Computed values

Crystal, Space group, System, Method, Result
CaAu2AgZn2, #164, "(10-10) surface, 7.7 Å thick layer", HSE12s, calculated E_gap 0.00 eV
Pb2CdSnTe4, #99, "Cl-for-Te substitution (next to 1 Cd, 1 Pb and 4 Sn), on 1 of 16 sublattice sites", r2SCAN, N(E) within ~0.4 eV of EF 0.131 states/eV per atom
ThCr2Si2-type SmCo2Si2, -, "(1 0 1) surface, 3.6 Å thick layer", PBEsol+SOC, surface energy γ 2.14 J/m2
Cd2HgTe3, #31, "(1 0 0) surface, 9.2 Å thick layer", r²SCAN+rVV10, CBM depth below vacuum 3.93 eV
YNi2Cu4, -, "film with its surfaces parallel to the (101) planes, ~8 Å thick, indexed on the ordered crystal's axes", r2SCAN, N(E) within ~0.2 eV of EF 0.606 states/eV per atom
Gd2Pd4Si3Ge, #38, -, SevenNet-0 (machine-learned potential), bulk modulus K 122 GPa
Ga7P3As3Sb, #8, "neutral antisite P on the As sublattice (site 2 of 3), simulation box of 42 atoms", r²SCAN+D3(BJ)-ATM, calculated max. energy gap near EF 0.253 eV; calculated E_LUMO − E_HOMO 0.253 eV
Zr3Se2, I4/mmm, -, r2SCAN, N(E) within ~0.4 eV of EF 0.417 states/eV per atom